Simulation summary

rutile SnO2 [P42/mnm], Cd on Sn's site, in its lowest form at each charge | DD-r2SCAN (remark: not checked against measurements) | P$_{min}$ (q = -2, E$_{F}$ at VBM), lowest principal value of the elastic dipole tensor P$_{ij}$ (P > 0 for expansion) 11.6 eV | elastic dipole tensor, middle principal component, q = -2, E$_{F}$ at VBM, positive if the defect expands the lattice 16.8 eV | maximum eigenvalue of the elastic dipole tensor P$_{ij}$ for q = -2 and E$_{F}$ = E$_{VBM}$ (positive = expansive) 18.2 eV
hexagonal GaN, Cd–vacancy defect pair ($\mathrm{Cd_{Ga}}$–$\mathrm{V_{N}}$), energetically preferred configuration in each charge state | HSE (remark: not checked against measurements) | P$_{min}$ (q = +2, E$_{F}$ at VBM), lowest principal value of the elastic dipole tensor P$_{ij}$ (P > 0 for expansion) 14.8 eV | elastic dipole tensor, middle principal component, q = +2, E$_{F}$ at VBM, positive if the defect expands the lattice 19.5 eV | maximum eigenvalue of the elastic dipole tensor P$_{ij}$ for q = +2 and E$_{F}$ = E$_{VBM}$ (positive = expansive) 22.9 eV
baddeleyite-type HfO$_{2}$, F–Sr defect pair ($\mathrm{F_{O}}$–$\mathrm{Sr_{Hf}}$), energetically preferred configuration in each charge state | r²SCAN (remark: not checked against measurements) | P$_{min}$ (q = -1, E$_{F}$ at VBM), lowest principal value of the elastic dipole tensor P$_{ij}$ (P > 0 for expansion) 12.3 eV | elastic dipole tensor, middle principal component, q = -1, E$_{F}$ at VBM, positive if the defect expands the lattice 16.2 eV | maximum eigenvalue of the elastic dipole tensor P$_{ij}$ for q = -1 and E$_{F}$ = E$_{VBM}$ (positive = expansive) 24.0 eV
monoclinic ZrO$_{2}$ [P2$_{1}$/c, #14], Al–Cl defect pair ($\mathrm{Al_{Zr}}$–$\mathrm{Cl_{O}}$), energetically preferred configuration in each charge state | DD-r2SCAN (remark: the supercell may bias an open shell's anisotropy; unreliable, as a carrier is only weakly bound; not checked against measurements) | P$_{min}$ (q = -1, E$_{F}$ at VBM), lowest principal value of the elastic dipole tensor P$_{ij}$ (P > 0 for expansion) -2.5 eV | elastic dipole tensor, middle principal component, q = -1, E$_{F}$ at VBM, positive if the defect expands the lattice 8.9 eV | maximum eigenvalue of the elastic dipole tensor P$_{ij}$ for q = -1 and E$_{F}$ = E$_{VBM}$ (positive = expansive) 15.2 eV
zircon-type HfSiO$_{4}$, Co replacing Hf ($\mathrm{Co_{Hf}}$), energetically preferred configuration in each charge state | r²SCAN (remark: the supercell may bias an open shell's anisotropy; not checked against measurements) | P$_{min}$ (q = -1, E$_{F}$ at VBM), lowest principal value of the elastic dipole tensor P$_{ij}$ (P > 0 for expansion) -8.2 eV | elastic dipole tensor, middle principal component, q = -1, E$_{F}$ at VBM, positive if the defect expands the lattice -4.1 eV | maximum eigenvalue of the elastic dipole tensor P$_{ij}$ for q = -1 and E$_{F}$ = E$_{VBM}$ (positive = expansive) 2.3 eV
Si2N2O [Cmc21], interstitial Mo, in the lowest form on its migration path | GGA-PBEsol (remark: a rival form or path lies close; the supercell may bias an open shell's anisotropy; not checked against measurements) | P$_{min}$ (q = +2, E$_{F}$ at VBM), lowest principal value of the elastic dipole tensor P$_{ij}$ (P > 0 for expansion) -10.0 eV | elastic dipole tensor, middle principal component, q = +2, E$_{F}$ at VBM, positive if the defect expands the lattice -3.7 eV | maximum eigenvalue of the elastic dipole tensor P$_{ij}$ for q = +2 and E$_{F}$ = E$_{VBM}$ (positive = expansive) 0.9 eV
wurtzite ZnO [P6$_{3}$mc, #186], Ga–vacancy defect pair ($\mathrm{Ga_{Zn}}$–$\mathrm{V_{Zn}}$), energetically preferred configuration in each charge state | r²SCAN (remark: not checked against measurements) | P$_{min}$ (q = -1, E$_{F}$ at VBM), lowest principal value of the elastic dipole tensor P$_{ij}$ (P > 0 for expansion) -1.5 eV | elastic dipole tensor, middle principal component, q = -1, E$_{F}$ at VBM, positive if the defect expands the lattice -0.6 eV | maximum eigenvalue of the elastic dipole tensor P$_{ij}$ for q = -1 and E$_{F}$ = E$_{VBM}$ (positive = expansive) -0.3 eV
beta-Ga2O3 [C2/m], Be on Ga's site next to Fe on Ga's site, in its lowest form at each charge | r²SCAN (remark: the supercell may bias an open shell's anisotropy; not checked against measurements) | algebraically smallest eigenvalue of P$_{ij}$, the elastic dipole tensor, in the 0 charge state (positive if the crystal expands) -12.7 eV | median of the three elastic dipole tensor eigenvalues for the defect with charge 0 (positive when the crystal tends to expand) -7.2 eV | highest principal component of the elastic dipole tensor, P$_{max}$ (charge state 0, positive for expansion of the host) -1.7 eV
4H-SiC, P–vacancy defect pair ($\mathrm{P_{Si}}$–$\mathrm{V_{Si}}$), energetically preferred configuration in each charge state | r²SCAN (remark: the spin is unsure; not checked against measurements) | algebraically smallest eigenvalue of P$_{ij}$, the elastic dipole tensor, in the 0 charge state (positive if the crystal expands) -1.6 eV | median of the three elastic dipole tensor eigenvalues for the defect with charge 0 (positive when the crystal tends to expand) -0.2 eV | highest principal component of the elastic dipole tensor, P$_{max}$ (charge state 0, positive for expansion of the host) 1.1 eV
diamond (C), Sn–C defect pair ($\mathrm{Sn_{C}}$–$\mathrm{C_{i}}$), energetically preferred configuration in each charge state | DD-r2SCAN (remark: depends on the cell's size; the spin is unsure) | algebraically smallest eigenvalue of P$_{ij}$, the elastic dipole tensor, in the 0 charge state (positive if the crystal expands) 57.8 eV | median of the three elastic dipole tensor eigenvalues for the defect with charge 0 (positive when the crystal tends to expand) 66.0 eV | highest principal component of the elastic dipole tensor, P$_{max}$ (charge state 0, positive for expansion of the host) 113.7 eV
argutite (GeO$_{2}$), Fe in an interstitial position ($\mathrm{Fe_{i}}$), in the energetically most favorable arrangement on its migration route | GGA-PBEsol (remark: the supercell may bias an open shell's anisotropy; not checked against measurements) | P$_{min}$ (q = +2, E$_{F}$ at VBM), lowest principal value of the elastic dipole tensor P$_{ij}$ (P > 0 for expansion) 10.0 eV | elastic dipole tensor, middle principal component, q = +2, E$_{F}$ at VBM, positive if the defect expands the lattice 10.3 eV | maximum eigenvalue of the elastic dipole tensor P$_{ij}$ for q = +2 and E$_{F}$ = E$_{VBM}$ (positive = expansive) 30.5 eV
c-In$_{2}$O$_{3}$, Zn–Zn defect pair ($\mathrm{Zn_{In}}$–$\mathrm{Zn_{In}}$), energetically preferred configuration in each charge state | r²SCAN (remark: not checked against measurements) | algebraically smallest eigenvalue of P$_{ij}$, the elastic dipole tensor, in the 0 charge state (positive if the crystal expands) -12.6 eV | median of the three elastic dipole tensor eigenvalues for the defect with charge 0 (positive when the crystal tends to expand) -7.1 eV | highest principal component of the elastic dipole tensor, P$_{max}$ (charge state 0, positive for expansion of the host) -2.5 eV
α-Al$_{2}$O$_{3}$ [R$\bar{3}$c, #167], Ga–N defect pair ($\mathrm{Ga_{Al}}$–$\mathrm{N_{O}}$), energetically preferred configuration in each charge state | HSE (remark: not checked against measurements) | P$_{min}$ (q = -1, E$_{F}$ at VBM), lowest principal value of the elastic dipole tensor P$_{ij}$ (P > 0 for expansion) 3.3 eV | elastic dipole tensor, middle principal component, q = -1, E$_{F}$ at VBM, positive if the defect expands the lattice 12.6 eV | maximum eigenvalue of the elastic dipole tensor P$_{ij}$ for q = -1 and E$_{F}$ = E$_{VBM}$ (positive = expansive) 14.1 eV
ordered Hf$_{0.5}$Zr$_{0.5}$O$_{2}$ [Pc, #7], La–Ti defect pair ($\mathrm{La_{Zr}}$–$\mathrm{Ti_{Hf}}$), chemically ordered alloy, most stable configuration at every charge state | DD-r2SCAN (remark: the pair may not be bound; the supercell may bias an open shell's anisotropy; not checked against measurements) | P$_{min}$ (q = -3, E$_{F}$ at VBM), lowest principal value of the elastic dipole tensor P$_{ij}$ (P > 0 for expansion) 15.6 eV | elastic dipole tensor, middle principal component, q = -3, E$_{F}$ at VBM, positive if the defect expands the lattice 26.6 eV | maximum eigenvalue of the elastic dipole tensor P$_{ij}$ for q = -3 and E$_{F}$ = E$_{VBM}$ (positive = expansive) 34.0 eV
CuAu-I ordered In$_{0.5}$Ga$_{0.5}$As, Ir replacing Ga ($\mathrm{Ir_{Ga}}$), chemically ordered alloy, most stable configuration at every charge state | HSE (remark: the spin is unsure; not checked against measurements) | algebraically smallest eigenvalue of P$_{ij}$, the elastic dipole tensor, in the 0 charge state (positive if the crystal expands) -4.8 eV | median of the three elastic dipole tensor eigenvalues for the defect with charge 0 (positive when the crystal tends to expand) 0.1 eV | highest principal component of the elastic dipole tensor, P$_{max}$ (charge state 0, positive for expansion of the host) 0.1 eV
cuprite (Cu$_{2}$O), Cl–vacancy defect pair ($\mathrm{Cl_{O}}$–$\mathrm{V_{O}}$), energetically preferred configuration in each charge state | HSEsol (remark: the supercell may bias an open shell's anisotropy; not checked against measurements) | algebraically smallest eigenvalue of P$_{ij}$, the elastic dipole tensor, in the 0 charge state (positive if the crystal expands) -11.1 eV | median of the three elastic dipole tensor eigenvalues for the defect with charge 0 (positive when the crystal tends to expand) -10.6 eV | highest principal component of the elastic dipole tensor, P$_{max}$ (charge state 0, positive for expansion of the host) -1.4 eV
rhombohedral perovskite AlLaO$_{3}$, S–vacancy defect pair ($\mathrm{S_{O}}$–$\mathrm{V_{O}}$), in the energetically most favorable arrangement on its migration route | r²SCAN (remark: rough, as the host's stress is far from linear; a rival form or path lies close; not checked against measurements) | P$_{min}$ (q = +2, E$_{F}$ at VBM), lowest principal value of the elastic dipole tensor P$_{ij}$ (P > 0 for expansion) 14.2 eV | elastic dipole tensor, middle principal component, q = +2, E$_{F}$ at VBM, positive if the defect expands the lattice 20.6 eV | maximum eigenvalue of the elastic dipole tensor P$_{ij}$ for q = +2 and E$_{F}$ = E$_{VBM}$ (positive = expansive) 27.4 eV
ZrSiO4 [I41/amd], interstitial Ta, in the lowest form on its migration path | r²SCAN (remark: the supercell may bias an open shell's anisotropy; not checked against measurements) | P$_{min}$ (q = +2, E$_{F}$ at VBM), lowest principal value of the elastic dipole tensor P$_{ij}$ (P > 0 for expansion) 15.2 eV | elastic dipole tensor, middle principal component, q = +2, E$_{F}$ at VBM, positive if the defect expands the lattice 15.8 eV | maximum eigenvalue of the elastic dipole tensor P$_{ij}$ for q = +2 and E$_{F}$ = E$_{VBM}$ (positive = expansive) 32.9 eV
quartz (SiO$_{2}$) [P3$_{2}$21, #154], F–Sn defect pair ($\mathrm{F_{O}}$–$\mathrm{Sn_{Si}}$), energetically preferred configuration in each charge state | r²SCAN (remark: the supercell may bias an open shell's anisotropy; not checked against measurements) | algebraically smallest eigenvalue of P$_{ij}$, the elastic dipole tensor, in the 0 charge state (positive if the crystal expands) 3.9 eV | median of the three elastic dipole tensor eigenvalues for the defect with charge 0 (positive when the crystal tends to expand) 7.5 eV | highest principal component of the elastic dipole tensor, P$_{max}$ (charge state 0, positive for expansion of the host) 9.8 eV
cubic Sc2O3 [Ia-3], interstitial P, in the lowest form on its migration path | GGA-PBEsol (remark: a rival form or path lies close; not checked against measurements) | P$_{min}$ (q = -1, E$_{F}$ at VBM), lowest principal value of the elastic dipole tensor P$_{ij}$ (P > 0 for expansion) 7.1 eV | elastic dipole tensor, middle principal component, q = -1, E$_{F}$ at VBM, positive if the defect expands the lattice 17.8 eV | maximum eigenvalue of the elastic dipole tensor P$_{ij}$ for q = -1 and E$_{F}$ = E$_{VBM}$ (positive = expansive) 31.6 eV
hexagonal La$_{2}$O$_{3}$, F–Ge defect pair ($\mathrm{F_{O}}$–$\mathrm{Ge_{La}}$), energetically preferred configuration in each charge state | r²SCAN (remark: not checked against measurements) | P$_{min}$ (q = +2, E$_{F}$ at VBM), lowest principal value of the elastic dipole tensor P$_{ij}$ (P > 0 for expansion) -9.3 eV | elastic dipole tensor, middle principal component, q = +2, E$_{F}$ at VBM, positive if the defect expands the lattice -6.8 eV | maximum eigenvalue of the elastic dipole tensor P$_{ij}$ for q = +2 and E$_{F}$ = E$_{VBM}$ (positive = expansive) 6.2 eV
zinc-blende ZnS, Na–vacancy defect pair ($\mathrm{Na_{Zn}}$–$\mathrm{V_{Zn}}$), energetically preferred configuration in each charge state | r²SCAN (remark: the pair may not be bound; not checked against measurements) | P$_{min}$ (q = -3, E$_{F}$ at VBM), lowest principal value of the elastic dipole tensor P$_{ij}$ (P > 0 for expansion) 1.2 eV | elastic dipole tensor, middle principal component, q = -3, E$_{F}$ at VBM, positive if the defect expands the lattice 2.3 eV | maximum eigenvalue of the elastic dipole tensor P$_{ij}$ for q = -3 and E$_{F}$ = E$_{VBM}$ (positive = expansive) 3.0 eV
diamond cubic Si, Zn–Co defect pair ($\mathrm{Zn_{Si}}$–$\mathrm{Co_{i}}$), energetically preferred configuration in each charge state | DD-r2SCAN (remark: the spin is unsure) | P$_{min}$ (q = +1, E$_{F}$ at VBM), lowest principal value of the elastic dipole tensor P$_{ij}$ (P > 0 for expansion) -0.6 eV | elastic dipole tensor, middle principal component, q = +1, E$_{F}$ at VBM, positive if the defect expands the lattice -0.6 eV | maximum eigenvalue of the elastic dipole tensor P$_{ij}$ for q = +1 and E$_{F}$ = E$_{VBM}$ (positive = expansive) 9.6 eV
cubic Y$_{2}$O$_{3}$ [Ia$\bar{3}$, #206], Hf–O defect pair ($\mathrm{Hf_{Y}}$–$\mathrm{O_{i}}$), energetically preferred configuration in each charge state | r²SCAN (remark: not checked against measurements) | P$_{min}$ (q = +1, E$_{F}$ at VBM), lowest principal value of the elastic dipole tensor P$_{ij}$ (P > 0 for expansion) -6.6 eV | elastic dipole tensor, middle principal component, q = +1, E$_{F}$ at VBM, positive if the defect expands the lattice 0.6 eV | maximum eigenvalue of the elastic dipole tensor P$_{ij}$ for q = +1 and E$_{F}$ = E$_{VBM}$ (positive = expansive) 5.0 eV